Compound & System & Functional & Remark & net areal density of W atoms added per cycle at 100 °C [atoms/nm²] & net areal density of W atoms added per cycle at 200 °C [atoms/nm²] \\
\hline
thermal ALD of W on W(110) from WH2Cp2, then CH3CH2I, then H2 & doses: 10 Pa for 2 s then 100 Pa for 10 s then 100 Pa for 10 s, with 5 s purges & a mean-field microkinetic model on rev-vdW-DF2 (worse than guessing on published processes) & this model missed its lab check; the precursor already loosens a ligand as it lands; the model has no sink for the precursor's carbon, so any that stays limits growth; no growth of W, with solid C favoured; that may be false, as this functional puts deposition too far uphill & 0.00 & 0.00 \\